Calculated properties

the gas-phase dissociative ionization e⁻ + Si(O)Me → SiO + CH3⁺ + 2 e⁻ by ωB97M-V//ωB97X-D3(BJ) (remark: not checked against measurements) => thermochemical threshold energy at 0 K 10.59 eV
gaseous WOCl4(AsH3)⁺, doublet, in loosely held pieces, cation of: (arsine)tetrachlorooxotungsten by ωB97X-D3(BJ) (remark: DFT may falsely share the charge between the ion's pieces) => zero-point energy 0.911 eV
cubic NiSi2 in Fm-3m, slip by 1/2[1-10] on the (111) plane, interplanar spacing at the slip plane 1.55 Å, 3% compressive strain normal to the slip plane, work against the constant normal stress included by PBEsol on r2SCAN geometries (remark: not checked against measurements) => unstable stacking fault energy (also relaxed sideways) 1214 mJ/m²
non-crystalline Ga2O3, Ga atom (neighbours O at 1.79, 1.85, 1.90 and 1.93 Å; nearest metal Ga at 2.71 Å; 3.42 Å from the defect) at an O vacancy (charge +2; the missing O was bonded to 3 Ga; nearest metals Ga at 1.8 Å, Ga at 2.2 Å, Ga at 2.4 Å, Ga at 2.4 Å and Ga at 3.2 Å) by r2SCAN (remark: not checked against measurements; a learned potential made the glass; includes a lasting rearrangement of the glass; without the cell's charged background, about 0.2 eV higher per unit of positive charge; with the core hole its sign may differ) => initial-state Ga 1s binding-energy shift (relative to its element's mean in the defect-free film) 0.42 eV, initial-state Ga 1s binding-energy shift (relative to the same atom without the defect) 0.36 eV